Simulation summary

[PET-OMat-S (machine-learned potential)] tetragonal CoSn2 (No. 140), Cu at the Co position, site fraction 1/8: substitution energy = 0.26 eV
[HISS+SOC] GeTe, Se substituting for Te in a sheet, 25% Se: calculated largest gap near EF = 2.430 eV, calculated electronic gap between occupied and empty levels = 2.430 eV
[HSE12s] orthorhombic Ag5Pd3 (No. 65), Au at the Ag position (site 2 of 3), site fraction 1/20: DOS near EF (about ±0.4 eV) = 0.225 states/eV per atom
[r2SCAN meta-GGA] (010) monoclinic FrPbSb surface (No. 12), 9.2 Å thick film: surface energy per unit area = 0.30 J/m²
[vdW-DF2] tetragonal GaIn4P5 (No. 119): me* = 0.04 m_0
[r2SCAN meta-GGA] rhombohedral F6NiRh (No. 148), O at the F position, dopant: O, 16.7% (remark: doubtful: the run may have ended in a false, metastable or unconverged electronic or spin state): total magnetization of the cell = 2 Bohr magnetons
[r2SCAN meta-GGA] CuHg2InSe4 (Cm): formation energy from the elements = -0.39 eV/atom
[DFT-LDA] Sr2Ga3Al (P-6m2), Sn substituting for Ga (site 2 of 3), 1 in 12: DOS near EF (about ±0.4 eV) = 0.432 states/eV per atom
[PET-OMat-S+D3(BJ) (machine-learned potential)] (11-20) rhombohedral O3SnSr surface (No. 167), 8.6 Å thick film: surface energy per unit area = 1.35 J/m²
[HSE06 hybrid DFT] monoclinic AsIn8P6Sb (No. 6), neutral interstitial As, 32-atom host supercell, chemical potentials taken from the elemental phases (remark: doubtful: it includes the strain energy of another functional's geometry): defect formation enthalpy ΔHf = 3.33 eV
[MS0] trigonal Cd2MgSe3 (No. 164): calculated band-gap energy = 0.53 eV
[DFT (PBEsol)] WRuB4 (P-6m2), (11-20) surface, 4.4 Å film: electron work function = 4.88 eV
[rMS-RPBEl] PtSTe (Pm), Cl substituting for S (site 3 of 4), 1 in 16: DOS near EF (about ±0.4 eV) = 0.321 states/eV per atom
[HSE06 hybrid DFT] BaPtAs2O8 (C2/m), Bi substituting for As, 1 in 6: a-axis length = 8.304 Å, b lattice parameter = 5.478 Å, c-axis lattice parameter = 7.918 Å, average nearest-neighbor distance at the 4-coordinate dopant site = 1.986 Å, atomic volume change ΔΩ/Ω0 = 2.250 %
[PET-MAD-S 1.6 (machine-learned potential)] tetragonal Br2Cl4PtTl2 (No. 139): Voigt–Reuss–Hill shear modulus = 7.85 GPa, aggregate Young's modulus Y (VRH) = 20.42 GPa, C11 = 27.57 GPa, C12 = 7.68 GPa, C13 = 14.41 GPa, C33 = 26.41 GPa
[DFT (PBEsol)] Y4OsBr4 (C2/c), Re substituting for Os, 1 in 4 (remark: doubtful): total magnetization of the cell = 0.181 Bohr magnetons, largest atomic spin magnetic moment = 0.009 Bohr magnetons